DFT (LDA) run on CuInSn (F-43m, #216), (110)-oriented surface, 8.9 Å film (remark: doubtful: it includes the strain energy of another functional's geometry) finished: surface energy γ = 0.87 J/m²